formula  symmetry  case  method  mean V-site bond distance (CN = 15) [Å]
VTa2ZrSi2  Cm  -  DFT (r2SCAN)  3.016
VTaGe  Fmmm  on the lattice of TaNbGe  DFT (r2SCAN)  3.079